First-principles data

1. Ce₂TeS (P4/mmm), biaxially strained by -1% in the (100) plane: PBEsol (remark: doubtful) near-Fermi-level density of states (DOS, window half-width ≈ 0.2 eV) 3.109 states/eV per atom, spin polarisation near the Fermi level 60.56 %
2. HfNbO₄ (R3̄m): SevenNet-l3i5 (machine-learned potential) VRH shear modulus G 69.70 GPa, aggregate Young's modulus Y (VRH) 191.6 GPa, C11 352.4 GPa, C12 176.3 GPa, C13 227.0 GPa, C33 317.6 GPa
3. InSbSe3 (R3m), -0.75% biaxial strain in the (0001) plane: r2SCAN+D3(BJ) hole eff. mass (directional harmonic avg.) 0.509 m_e, strain energy E_s 0.983 meV atom⁻¹, mean in-plane stress σ_∥ (positive = tensile) -0.806 GPa
4. TlI-type SnS, uniaxial strain ∥ [001]: +1.6%: rev-vdW-DF2 strain energy E_s 1.172 meV atom⁻¹, applied uniaxial stress (σ > 0 for tension) 1.013 GPa
5. AlTaO₄ (I4̄m2): MACE-MPA-0+D3(BJ) (machine-learned potential) ΔH_f -3.07 eV/atom
6. ZrSn₄S₈Se₂ (P3m1): r2SCAN (remark: doubtful: it includes the strain energy of another functional's geometry) ΔH_f -0.73 eV/atom
7. LiF, at 20 gigapascals: GLLB-SC calculated VBM–CBM gap 16.97 eV; vs expt.: LiF (Fm-3m) at ambient pressure: band gap 13.7 eV (single crystal, optical absorption)
8. spinel ZnCr₂O₄, biaxially strained by -2.4% in the (001) plane: r2SCANh (remark: not the ground state; doubtful: it includes the strain energy of another functional's geometry) strain energy E_s 12.41 meV atom⁻¹
9. Ir₂CoNi₅Si₈ (Pm), uniaxial strain ∥ [010]: +2%: r2SCAN near-Fermi-level density of states (DOS, window half-width ≈ 0.4 eV) 0.280 states/eV per atom, strain energy E_s 1.839 meV atom⁻¹, applied uniaxial stress (σ > 0 for tension) 1.916 GPa
10. TiMoCo₄ (F4̄3m), uniaxial strain ∥ [111]: +1.5%: PBE near-Fermi-level density of states (DOS, window half-width ≈ 0.2 eV) 1.753 states/eV per atom
11. SnSi₇ (R3): PBE cell parameter a 9.735 angstrom, c 5.823 angstrom, ρ 3.287 g/cc, average nearest-neighbor distance ⟨d_NN⟩ 2.388 angstrom
12. Sc₂PCl₃ (P4/mmm), uniaxial strain ∥ [110]: -1.5%: PW91 calculated VBM–CBM gap 0.00 eV
13. Zn₂HfSnO₆ (R3), +4.5% [0001]/[112̄0] shear strain: AM05 hole eff. mass (directional harmonic avg.) 1.991 m_e
14. MoNiSi (F4̄3m): PBE cell volume per atom 14.6 Å^3/atom
15. La2MnTiO6 (Fm-3m): r2SCAN (remark: doubtful) cell volume per atom 12.5 Å^3/atom
16. HfGeSi₂O₈ (P3m1): r2SCAN ρ 2.937 g/cc, average nearest-neighbor distance ⟨d_NN⟩ 1.670 angstrom, cell parameter a 5.468 angstrom, c 9.505 angstrom, mean distance between the hafnium site and the 4 closest atoms 1.895 angstrom